Simulation summary

LAK on r²SCAN geometries gives a Zn atom (neighbours O at 1.90, 1.93 and 1.96 Å; H at 1.73 Å; nearest metal In at 3.04 Å; 1.73 Å from the defect) at interstitial H (charge -1; as H on metal; nearest metals Zn at 1.7 Å, In at 1.8 Å, In at 2.8 Å, Ga at 3.3 Å and Zn at 3.5 Å) in amorphous InGaZnO4 (cooled at 3 K/ps) (remark: such values missed their lab check; a learned potential made the glass; usually not the lowest form at this charge; the sign means little, as η is near 1) a ⁶⁷Zn quadrupole coupling constant (C_Q) of 22.3 MHz and a quadrupole asymmetry parameter η of 0.90.